When ScZr3Ru4 (space group R-3m) is calculated with r2SCAN, the Sc-site Vzz is 0.07 ×10²¹ V/m², the η of the EFG at Sc is 0.00, the abs(CQ) for Sc is 0.354 MHz and the highest Sc NQR frequency is 0.076 MHz.

We ran r2SCAN+U on Mg1 Mn3 O12 Y4 (space group #2) and found that its G is 84.5 GPa, its Young's modulus of elasticity is 219 GPa, its Poisson coefficient is 0.29, its mass per unit volume is 5.50 g/cm^3, its incompressibility K is 178 GPa and its universal anisotropy factor AU is 0.27.

We ran r2SCAN on HfRuAl5 (space group P4/mmm) and found that its reflectance (λ = 450 nm) is 43 %, its reflectance (λ = 550 nm) is 52 %, its reflectance (λ = 633 nm) is 54 % and its reflectance (λ = 650 nm) is 53 %.

When Ce2 Nd1 S6 Tl3 (space group #12) is calculated with r2SCAN+rVV10, the formation energy is -1.68 eV per atom.

When Al1 Pd1 Rh2 Zn2 Zr3 (space group #38) is calculated with r2SCAN, the average net Bader charge per Zr atom is 1.60 e, the average net Bader charge per Rh atom is -1.98 e, the average net Bader charge per Pd atom is -1.73 e, the average net Bader charge per Zn atom is -0.19 e and the average net Bader charge per Al atom is 1.28 e.

When Ba5 Ca1 (space group #12) is calculated with r2SCAN, the net spin moment is 0.02 μB/atom.

When Sr2BiCuO6 (space group C2/m) is calculated with r2SCAN, the second-order elastic constant C46 is 2.3 GPa.

We ran r2SCAN on Ga1 Hf1 Mg1 (space group #194) and found that its reflectance (λ = 450 nm) is 57 %, its reflectance (λ = 550 nm) is 51 %, its reflectance (λ = 633 nm) is 50 % and its reflectance (λ = 650 nm) is 50 %.

When Bi1 Mn1 O5 P1 (space group #14) is calculated with r2SCAN+U, the electron effective mass m* is 1.30 m₀.

When Ag1 I6 U1 (space group #162) is calculated with r2SCAN+rVV10, the net spin moment is 0.00 μB/atom.

We ran r2SCAN on Al9 Ni3 Y1 (space group #155) and found that its unscreened free-carrier plasma energy ħω_p is 3.39 eV, its lowest of the three principal unscreened plasma energies is 3.19 eV, its lowest plasmon frequency is 16.19 eV, its solar absorptance of an opaque sample is 48 %, its visible light transmittance of a 10 nm film is 18 % and its width of the hyperbolic frequency range is 0.00 eV.

When Co1 Ga1 Sc2 (space group #123) is calculated with r2SCAN, the d ln μ/d ln V of the magnetic moment μ is 1.09 and the incompressibility K is 92.2 GPa.

We ran r2SCAN on (VO)2(SeO3)3 (space group P21/c) and found that its average volume per atom is 13.8 Å3/atom.

We ran r2SCAN on La2 Pt3 (space group #43) and found that its average net Bader charge per La atom is 1.54 e and its average net Bader charge per Pt atom is -1.03 e.

When Ba4As3 (space group I-43d) is calculated with r2SCAN+rVV10, the average atomic basin volume of barium from Bader analysis is 28.9 Å^3 and the average atomic basin volume of arsenic from Bader analysis is 42.7 Å^3.

When Ag1 Mn2 Se6 Tl3 (space group #12) is calculated with r2SCAN, the PDOS(EF) of thallium 6s orbitals per eV per atom of Tl is 0.14, the PDOS(EF) of thallium 6p orbitals per eV per atom of Tl is 0.12, the PDOS(EF) of silver 4d orbitals per eV per atom of Ag is 0.33, the PDOS(EF) of manganese 3d orbitals per eV per atom of Mn is 0.34 and the PDOS(EF) of selenium 4p orbitals per eV per atom of Se is 0.56.

When ScMg2Ag2 (space group Cmmm) is calculated with r2SCAN, the Sc 3d electron count per atom (filled states) is 2.0, the occupied Sc 3d band center relative to the Fermi level is -1.83 eV, the Ag 4d electron count per atom (filled states) is 9.8 and the occupied Ag 4d band center relative to the Fermi level is -5.42 eV.

When Ag15 Ga1 In4 (space group #123) is calculated with r2SCAN, the free-carrier plasma frequency is 7.64 eV, the root-mean-square Fermi velocity is 11.8 ×10⁵ m/s, the product of electrical resistivity ρ and carrier mean free path λ is 10.5 ×10⁻¹⁶ Ω m², the smallest principal plasma frequency is 7.22 eV, the Drude plasma energy (maximum over directions) is 7.85 eV and the ρλ product along the best axis is 9.96 ×10⁻¹⁶ Ω m².

When Ba2 Ce1 Se5 Zn1 (space group #36) is calculated with r2SCAN+SOC, the SOC-induced valence-band spin splitting is 0.00 meV, the coefficient α of the SOC-induced valence-band spin splitting is 0.05 eV Å and the spin splitting ΔCB is 0.00 meV.

We ran r2SCAN+rVV10 on C2H8NO2P (space group #14) and found that its mh* (2° from a*) is 1.7 m₀, its effective hole mass along a direction tilted 2° from the c axis is 2.6 m₀ and its hole eff. mass (b direction) is 3.1 m₀.

We ran r2SCAN on Ca1 Cu1 Si2 (space group #63) and found that its lightness in the CIE L*a*b* color space is 73, its CIELAB a* is 2, its CIE 1976 b* coordinate is -1 and its chroma (C*ab) is 2.

When Ba2 Ce1 In1 Se5 (space group #36) is calculated with r2SCAN+rVV10, the Ce local moment is 1.00 μ_B.

When Bi3 N2 Sr9 (space group #164) is calculated with r2SCAN+rVV10, the average volume per atom is 31.2 Å3/atom.

We ran r2SCAN on Rh2 Sb1 Sn1 (space group #31) and found that its volume-specific absorption cross-section σ_abs/V of a small sphere in H₂O (400–700 nm) is 13 μm²/μm³ and its volume-specific absorption cross-section σ_abs/V of a small sphere in H₂O (700–1350 nm) is 3.3 μm²/μm³.

We ran r2SCAN+SOC on H1 K1 S4 (space group #2) and found that its SOC-induced valence-band spin splitting is 0.00 meV, its coefficient α of the SOC-induced valence-band spin splitting is 0.00 eV Å, its spin splitting ΔCB is 0.00 meV and its coefficient α of the linear-in-k spin splitting in the conduction band is 0.00 eV Å.

When Li2YBiS4 (space group P2/m) is calculated with r2SCAN, the effective hole mass along a direction tilted 15° from the c axis is 0.22 m₀, the mh* (15° from a*) is 0.83 m₀ and the hole eff. mass (b direction) is 1.1 m₀.

We ran r2SCAN+U on CrSnO(BO3) (space group Pnma) and found that its electron effective mass m* is 1.50 m₀.

When Ca6 Mg1 Zn2 (space group #71) is calculated with r2SCAN, the (ρλ)_max (worst transport axis) is 24.3 ×10⁻¹⁶ Ω m².

We ran r2SCAN on Cs2RbIrO4 (space group I-4m2) and found that its mh (∥ ab) is 25 m₀ and its hole effective mass along the c axis is 17 m₀.

We ran r2SCAN on Mo5 Ta1 W2 (space group #139) and found that its density of states at the Fermi level with spin-orbit coupling is 0.46 per eV per atom.

We ran r2SCAN on Al1 Au4 In1 (space group #12) and found that its reflectance (λ = 450 nm) is 62 %, its reflectance (λ = 550 nm) is 65 %, its reflectance (λ = 633 nm) is 72 % and its reflectance (λ = 650 nm) is 74 %.

We ran r2SCAN on Cu2 F7 Fr2 (space group #12) and found that its nearest-neighbour Cu–F distance is 1.79 angstrom and its nearest-neighbour Fr–F distance is 3.11 angstrom.